Computed values

Compound & Space group & System & Method & (0/+1) defect level above the top of the valence band [eV] & Donor ionization energy (0/+1) [eV] \\
\hline
WMoSe₄ & P6̄m2, hexagonal & Hᵢ & HSE06 & 1.36 & 0.06 \\